Simulation summary

1. RuPtAl2 (P4/mmm), Ni substituting for Pt, 1 in 8: MACE-MPA-0 (machine-learned potential) ΔE_sub 0.81 eV
2. wurtzite-stannite Cu2MgSiS4, Cr atom occupying a Si lattice site (Cr_Si), substituted fraction x = 1/4: MACE-MPA-0 (machine-learned potential) ΔE_sub 0.76 eV